Within GFN1-xTB (tight binding), a phosphorus atom occupying a germanium lattice site (site 6 of 6) in SnSi6CGe6 (Cm) (1 in 18) is found to have an electronic density of states near the Fermi level (within about 0.4 eV) of 0.103 states/eV per atom.
Within HSE06 hybrid DFT, a cadmium atom occupying a tin lattice site in SnNi2As (Pmmn) (1 in 8) is found to have an electronic density of states near the Fermi level (within about 0.4 eV) of 0.336 states/eV per atom.
Within DFT-LDA, neutral interstitial sulfur in Cd3Mg2SSe4 (Cm) (30-atom cell, from the pure elements) (remark: doubtful: it includes the strain energy of another functional's geometry) is found to have an E_f of 0.54 eV.
An aluminum atom occupying a silicon lattice site in silicon monotelluride (SiTe) (R-3m) (1 in 14) was studied in rVV10, where its ΔE_sub equals -0.81 eV.
Within DFT (PBEsol), InZnMoF6(11-20) (P312) (8.2 Å film) is found to have a max. atomic spin moment ms of 1.899 μB.
TiCaN2(100) (Pmmn) (3.6 Å film) was studied in HSE06 hybrid DFT, where its average nearest-neighbor distance ⟨dNN⟩ equals 1.947 angstrom, its distance between the top and bottom atomic planes of the slab equals 1.904 angstrom and its shortest nearest-neighbor distance equals 1.794 angstrom.
Within DFT (PBEsol), a neutral vacant tellurium site (site 6 of 6) in Cd3BeMg2Te6 (P3m1) (48-atom cell, from the pure elements) is found to have an E_f of 2.78 eV.
WTaS2Te2 (P-6m2) was studied in vdW-DF2, where its electronic density of states near the Fermi level (within about 0.4 eV) equals 0.673 states/eV per atom.
Within r2SCAN meta-GGA, an aluminum atom occupying a chromium lattice site in GaCr2N (P63/mmc) (1 in 16) (remark: doubtful: the cells may be in different spin or electronic states, so their differences needn't come from the stated change) is found to have a spin polarisation near the Fermi level of 19.45 % and a net μ_spin per cell of 30.81 μB.
Within PET-OMat-S (machine-learned potential), Pd6AgBi (P4/mmm) is found to have a cell volume per atom of 16.7 Å³/atom.
Ni2Co5Fe(100) (I4/mmm) (6.9 Å film) was studied in WC (remark: doubtful: it includes the strain energy of another functional's geometry), where its E_surf equals 3.17 J/m^2.
Within DFT-LDA, GaRhY(010) (Pnma) (8.5 Å film) (remark: doubtful: it includes the strain energy of another functional's geometry) is found to have an E_surf of 1.71 J/m^2.
Al3CoSc2 (P63/mmc) was studied in r2SCAN meta-GGA, where its a-axis lattice constant equals 5.262 angstrom, its c equals 8.234 angstrom, its mass per unit volume equals 3.865 g/cm3, its average nearest-neighbor distance ⟨dNN⟩ equals 2.679 angstrom and its shortest nearest-neighbor distance equals 2.544 angstrom.
Al2Si2TeSe (P2/m) was studied in r2SCANh (remark: doubtful: it includes the strain energy of another functional's geometry), where its ΔE_mix vs. R-3m AlSiTe and R-3m AlSiSe equals 0.322 meV per atom.
Within optB88-vdW, Ni4CoAu2In3 (Pm) is found to have a net spin moment of 0.19 μB per atom.
CoPrGe(100) (P4/nmm) (6.1 Å film) was studied in MACE-MPA-0 (machine-learned potential), where its E_surf equals 1.02 J/m^2.
Within r2SCAN meta-GGA, a neutral strontium-on-manganese antisite defect in MnSr2Si2O7 melilite (48-atom cell) is found to have a calculated widest gap in the density of states around EF of 2.317 eV and a calculated electronic gap between occupied and empty levels of 2.317 eV.
A neutral vacant barium site in OsLiBa2O6 (Fm-3m) (40-atom cell) was studied in DFT (PBEsol), where its electronic density of states near the Fermi level (within about 0.4 eV) equals 0.399 states/eV per atom.
AuPt4(100) (I4/m) (9.4 Å film) was studied in r2SCAN meta-GGA, where its work function Φ equals 5.39 eV.
A chromium atom occupying a molybdenum lattice site (next to 6 Se) in Mo3NbSe4Te4 (P3m1) (1 in 9) was studied in MS0 (remark: doubtful: it includes the strain energy of another functional's geometry), where its ΔE_sub equals 0.77 eV.
Within r2SCAN meta-GGA, a neutral vacant antimony site in Rb4Au2SbBi (Amm2) (32-atom cell) is found to have a max. atomic spin moment ms of 0.044 μB.
Mo8TaTi3 (Immm) was studied in PET-OMat-S (machine-learned potential) (remark: without LO-TO splitting), where its highest phonon wavenumber at q = 0 (without LO–TO splitting) equals 257 cm^-1.
Al2PtPd5 (I4/mmm) was studied in r2SCAN+rVV10 (remark: doubtful: it includes the strain energy of another functional's geometry), where its formation energy equals -0.63 eV/atom.
An indium atom occupying a magnesium lattice site (14-fold site) in AlPdMg5 (P4/mmm) (1 in 20) was studied in r2SCAN meta-GGA, where its ΔE_sub equals 0.05 eV.
Within r2SCAN meta-GGA, Al3CuRu2(100) (P4/nmm) (10.6 Å film) is found to have an E_surf of 1.95 J/m^2.
PdTi4Hf2Sb (Pm) was studied in r2SCAN meta-GGA, where its mass per unit volume equals 8.906 g/cm3, its average nearest-neighbor distance ⟨dNN⟩ equals 2.634 angstrom, its a-axis lattice constant equals 5.241 angstrom, its lattice parameter b equals 5.222 angstrom, its c equals 5.290 angstrom and its β (conventional cell) equals 90.15 deg.
Within AM05, Pd3Co3V4 (Pm) is found to have a calculated bandgap of 0.00 eV.
Within B3PW91, a selenium atom occupying an oxygen lattice site (site 2 of 4) in β-copper(II) orthovanadate (1 in 16) (remark: not the ground state) is found to have a calculated electronic gap between occupied and empty levels of 1.986 eV, a net μ_spin per cell of 5.996 μB and a max. atomic spin moment ms of 0.706 μB.
Ag2CuCo7 (Amm2) was studied in DFT (PBEsol), where its formation energy equals 0.22 eV/atom.
Within PBEsol+DMFT, YCo2Zn10 (C2/m) is found to have a largest local d moment surviving at long times in the paramagnet of 0.594 μB and a maximum short-time (τ = 0) d-shell moment of 1.437 μB.
Within DFT (PBEsol), a neutral Zn-on-Cd antisite in a sheet of CdZn2Se3 (36-atom cell) is found to have an E_vac − E_CBM of 3.83 eV.
Within PET-MAD-S 1.6 (machine-learned potential), Hg4CdS2Se3 (Cm) is found to have a cell volume per atom of 28.1 Å³/atom.